Simulation summary

When an O atom (of a hydroxyl; neighbours Zn at 2.00 Å (which has 4 O), Zn at 2.03 Å (4 O), Zn at 2.11 Å (4 O); H at 0.986 Å; 0.99 Å from the defect) at interstitial H (charge -1; as a hydroxyl; nearest metals Zn at 2.4 Å, Zn at 2.5 Å, Zn at 2.5 Å, Ga at 2.5 Å and Zn at 2.9 Å) in non-crystalline In–Ga–Zn oxide with [In]:[Ga]:[Zn] = 1:1:2 is calculated with r²SCAN (remark: such values missed their lab check; a learned potential made the glass; it may ionize in a larger cell; metals trap two of the electrons, and in HSE06 such forms are almost never as stable as charge +1), the quadrupole coupling C_Q of ¹⁷O is -4.13 MHz and the field-gradient asymmetry η is 0.31.
We ran r²SCAN on a freestanding 3.11-nm-thick (111)-oriented thin film of Ir (Fm-3m) (14 atomic layers thick, top surface covered by an ordered fluorine overlayer at 7.8 atoms nm⁻², T = 300 K, current ∥ [10-1], from atomic-sphere projections) and found that its share of the ballistic conductance (on the adsorbed F) is 0.6 %, its share of the ballistic conductance (layer 1 from the top) is 7.8 %, its share of the ballistic conductance (layer 2 from the top) is 6.8 %, its share of the ballistic conductance (layer 3 from the top) is 6.2 %, its share of the ballistic conductance (layer 4 from the top) is 6.8 % and its share of the ballistic conductance (layer 5 from the top) is 7.0 %.
When vacancy-mediated titanium diffusion in PtAl2 (Fm-3m) (Al-site substitutional–vacancy pair, vacancy also on the Al site) is calculated with RPBE on r2SCAN geometries (remark: the same calculation in r2SCAN missed its lab check), the activation energy of diffusion at a fixed vacancy concentration is 0.95 eV.
When the band of the twist of CH2 bonded to C and Ru (mixed with the rock of CH2 bonded to C and Ru; the lower in wavenumber of 2 such; one mode per cell) at the reacting site after the step Ru(dmbd)(CO)3 → Ru(dmbd)(CO)2* + CO* (dmbd = 2,3-dimethylbutadiene) on pristine Al(111) slab (lateral cell size 1.1 nm²) is calculated with r2SCAN+rVV10 (remark: the product may have lower forms), the share of the named motion in the band is 48 %.
We ran r²SCAN on the magnesium-titanium pair (Mg_Si–Ti_Si) in 4H-SiC (4H, q = -2, Si site (4 × C at 1.88–1.89 Å)) (remark: such values missed their lab check) and found that its initial-state C 1s binding-energy shift from the perfect crystal (one atom 1.3 Å from the defect's centre) is -1.95 eV, its initial-state C 1s binding-energy shift from the perfect crystal (one atom 2.5 Å from the defect's centre, the lower in value of 2 sorts there) is -1.17 eV, its initial-state C 1s binding-energy shift from the perfect crystal (one atom 2.5 Å from the defect's centre, the higher in value of 2 sorts there) is -1.09 eV, its initial-state C 1s binding-energy shift from the perfect crystal (one atom 2.6 Å from the defect's centre, the lower in value of 2 sorts there) is -1.97 eV, its initial-state C 1s binding-energy shift from the perfect crystal (one atom 2.6 Å from the defect's centre, the higher in value of 2 sorts there) is -1.87 eV and its initial-state Si 2p binding-energy shift from the perfect crystal (one atom 2.7 Å from the defect's centre, the lower in value of 2 sorts there) is -1.00 eV.
We ran HSE06 ΔSCF on r2SCAN geometries on the arsenic-germanium pair (As_N–Ge_Ga) in wurtzite GaN (P6_3mc) (charge +1, atom: As with 1 Ge at 2.24 Å and 3 Ga at 2.27 to 2.28 Å, part of the defect) (remark: such values missed their lab check) and found that its core-level As 3d binding-energy shift (relative to As on Ga's site at charge +2) is -4.28 eV.
We ran RPBE on a single Au adatom on Zr(0001) (remark: the same calculation in r2SCAN+rVV10 missed its lab check on metal adatoms; the program warned about an electronic state; the slab's magnetism may be an artefact) and found that its adsorption energy from the free atom (negative if bound) is -3.778 eV.
When an SnS-type monolayer of SnGeSe2 (Ge and Se above, Sn and Se below) (relaxed from a polar start) is calculated with LDA (remark: not checked against measurements), the valence band maximum relative to the vacuum above is -4.689 eV and the conduction band minimum relative to the vacuum above is -3.923 eV.